- HfTa$_{2}$Ge$_{2}$ (space group P4/mbm, #127), (100) surface plane, 13.9 Å thick: optB88-vdW (remark: doubtful: it includes the strain energy of another functional's geometry) γ$_{surf}$ 2.26 J/m^2
- ordered InP$_{0.5}$As$_{0.375}$Sb$_{0.125}$ (space group P3m1, #156), S atom occupying an As lattice site (S$_{As}$) (site 3 of 3), 1 out of 9: HSE06 energy of substitution 0.29 eV
- ScPt$_{2}$Si (space group Cmcm, #63), (010) surface plane, 14.6 Å thick: r2SCAN average DOS within approximately ±0.2 eV of the Fermi level 0.266 states/eV per atom
- In2Si2O7 (space group Fd-3m), Co substituting for In, 1 in 8: PBEsol energy of substitution 2.76 eV